DFT results

Compound	Space group	Case	Functional	net Bader charge on Ca in the ground state [e]	Defect-induced change in the Bader charge on calcium [e]
CaF2	Fm-3m	vacancy of Ca next to interstitial F, charge -1, atom: Ca with 8 F at 2.22 to 2.74 Å, 3.7 Å from the defect	DFT-r2SCAN	1.68	-0.01